Computed values

| Crystal | Space group | Functional | Volume [Å3/atom] |
|---|---|---|---|
| CaCdH | P4/nmm | r2SCAN | 19.4 |